* cleavage of the Si–N bond by aqueous F⁻ in the Si(OH)3-NHSi(CH3)3 cluster model of SiCN, 1 M etchant, 3 more waters treated explicitly, associative channel: r²SCAN-D4/SMD//B3LYP-D4 (remark: this method missed its lab check; the change with temperature is unreliable; ωB97M-V's Si-N barriers are far below those from measured etch rates) log10(k_Eyring/s⁻¹) per bond at 80 °C with 1 mol/L etchant 3.0
* neutral aqueous hydrolysis of Si(OSiH3)F2–OSiH3 (a cluster mimicking SiO2) at the Si–O bond, associative reaction in pure water with 3 more waters included explicitly: LC-ωPBE-D3(BJ)/SMD//B3LYP-D4 (remark: this method missed its lab check; the change with temperature is unreliable) lg(k/s⁻¹) per bond from Eyring theory in pure H2O at 80 °C 4.4, lg(k/s⁻¹) per bond from Eyring theory in pure H2O at 160 °C 4.4
* aqueous Si-O scission with HF as the etching species (Si(OH)3-OSiH3 cluster for SiO2), 1 M etchant, 2 more waters treated explicitly, associative channel: ωB97M-V/C-PCM//B3LYP-D4 (remark: this method missed its lab check; the change with temperature is unreliable) log10(k_Eyring/s⁻¹) per bond at 80 °C with 1 mol/L etchant 0.5
* ring opening of Si(OH)2O(SiH2O) (a cluster model for strained SiO2) by H3PO4 in water at the Si–O bond of Si(OH)2-O, 1 M etchant, 3 more waters treated explicitly, associative channel: LC-ωPBE-D3(BJ)/SMD//B3LYP-D4 (remark: this method missed its lab check; the change with temperature is unreliable) log10(k_Eyring/s⁻¹) per bond at 80 °C with 1 mol/L etchant 7.4, log10(k_Eyring/s⁻¹) per bond at 160 °C with 1 mol/L etchant 6.5
* neutral aqueous hydrolysis of Si(CH3)(OH)2–NHSiH3 (a cluster mimicking SiCN) at the Si–N bond, associative reaction in pure water with 3 more waters included explicitly: r²SCAN-D4/SMD//B3LYP-D4 (remark: this method missed its lab check; the change with temperature is unreliable; ωB97M-V's Si-N barriers are far below those from measured etch rates) lg(k/s⁻¹) per bond from Eyring theory in pure H2O at 80 °C -1.1, lg(k/s⁻¹) per bond from Eyring theory in pure H2O at 160 °C -0.3
* cleavage of the Ge-H bond in GeF3-H by aqueous F⁻, 1 M etchant, 3 more waters treated explicitly, associative channel: ωB97M-V/C-PCM//B3LYP-D4 (remark: this method missed its lab check; the change with temperature is unreliable; ωB97M-V's barriers for Ge and SiGe are far above those from measured etch rates) log10(k_Eyring/s⁻¹) per bond at 80 °C with 1 mol/L etchant -2.2
* Si–O bond cleavage in Si(OH)3-OZr(OH)3 (zirconium silicate cluster model) by HF in aqueous solution, 1 M etchant, 3 more waters treated explicitly, associative channel: ωB97M-V/C-PCM//B3LYP-D4 (remark: this method missed its lab check; the change with temperature is unreliable; the metal has fewer neighbors than in many solids, so may react far more easily than its film; the metal may hold too few waters; forms with a further bridge, which can be much lower, were left out) log10(k_Eyring/s⁻¹) per bond at 80 °C with 1 mol/L etchant 2.7
* aqueous oxidation of the Si-Si bond of SiH2-SiH2 in the ring SiH2(SiH2)4 (a cluster model of amorphous silicon) by HO2⁻, extra explicit H2O: 3, etchant: 1 mol/L, reaction type: multistep oxidation: r²SCAN-D4/SMD//B3LYP-D4 (remark: this method missed its lab check; the change with temperature is unreliable) log10(k_Eyring/s⁻¹) per bond at 80 °C with 1 mol/L etchant 7.5
* the aqueous cleavage of the Si-N bond of Si(NH2)2F-NHSiH3 (a cluster model of silicon nitride) by H3PO4, no further explicit waters, etchant at 1 mol/L, associative path: DLPNO-CCSD(T)/CBS//B3LYP-D4 plus ωB97M-V/SMD solvation (remark: this method missed its lab check; the change with temperature is unreliable; probably overstates the barrier, as another protonated group would leave first; ωB97M-V's Si-N barriers are far below those from measured etch rates) log10(k_Eyring/s⁻¹) per bond at 80 °C with 1 mol/L etchant 4.6, log10(k_Eyring/s⁻¹) per bond at 160 °C with 1 mol/L etchant 6.3
* H3PO4-promoted Si–N hydrolysis of the silicon nitride model cluster Si(OH)3-NHSi(OH)3 in water, 1 M etchant, 3 more waters treated explicitly, associative channel: LC-ωPBE-D3(BJ)/SMD//B3LYP-D4 (remark: this method missed its lab check; the change with temperature is unreliable; ωB97M-V's Si-N barriers are far below those from measured etch rates) log10(k_Eyring/s⁻¹) per bond at 80 °C with 1 mol/L etchant 4.0, log10(k_Eyring/s⁻¹) per bond at 160 °C with 1 mol/L etchant 3.4
* the aqueous cleavage of the Si-H bond of Si(SiH3)3-H (a cluster model of silicon) by water, 3 further explicit waters, in pure water, associative path: DLPNO-CCSD(T)/CBS//B3LYP-D4 plus ωB97M-V/SMD solvation (remark: this method missed its lab check; the change with temperature is unreliable) lg(k/s⁻¹) per bond from Eyring theory in pure H2O at 80 °C -12.3, lg(k/s⁻¹) per bond from Eyring theory in pure H2O at 160 °C -9.2
* OH⁻-induced Ge–O bond breaking in the oxidized-SiGe model compound GeF3-OSiH3 in water, 1 M etchant, 3 more waters treated explicitly, associative channel: LC-ωPBE-D3(BJ)/SMD//B3LYP-D4 (remark: this method missed its lab check; the change with temperature is unreliable; rough, as its top isn't a saddle) log10(k_Eyring/s⁻¹) per bond at 80 °C with 1 mol/L etchant 5.2
* aqueous cleavage of the Si-O bond of Si(CH=CH2)(OH)2-OSiH3 (a cluster model of a low-k film or a silane's monolayer) by HF, 1 M etchant, 3 more waters treated explicitly, associative channel: r²SCAN-D4/SMD//B3LYP-D4 (remark: this method missed its lab check; the change with temperature is unreliable) log10(k_Eyring/s⁻¹) per bond at 80 °C with 1 mol/L etchant 4.9
* B-O bond-breaking step in the etching of borosilicate glass by aqueous F⁻ (cluster model BF2-OSi(OH)3), 1 M etchant, 3 more waters treated explicitly, associative channel: PBE0-D3(BJ)/SMD//B3LYP-D4 (remark: this method missed its lab check; the change with temperature is unreliable; a lower path may exist) log10(k_Eyring/s⁻¹) per bond at 80 °C with 1 mol/L etchant -7.3
* Si-N bond breaking in silicon nitride (modeled by the cluster SiF3-NHSiH3) by an aqueous HF/HOAc etchant, 3 more waters included explicitly, 1 mol dm⁻³ etchant with its components already associated, proceeds associatively: LC-ωPBE-D3(BJ)/SMD//B3LYP-D4 (remark: this method missed its lab check; the change with temperature is unreliable; ωB97M-V's Si-N barriers are far below those from measured etch rates) log10 of the reaction rate per bond in 1/s from the Eyring equation at 80 °C with the preassociated etchant complex at 1 M 6.3
* aqueous In-O scission with HCl as the etching species (In(OH)F(H2O)-OIn(OH)2(H2O) cluster for In2O3), 1 M pre-complexed etchant, +3 explicit H2O, new metal-ligand bond forms first: PBE0-D3(BJ)/SMD//B3LYP-D4 (remark: this method missed its lab check; the change with temperature is unreliable; the metal has fewer neighbors than in many solids, so may react far more easily than its film; the metal may hold too few waters; ωB97M-V's barriers on metals are below measured ones; forms with a further bridge, which can be much lower, were left out) log10 of the reaction rate per bond in 1/s from the Eyring equation at 80 °C with the preassociated etchant complex at 1 M 6.9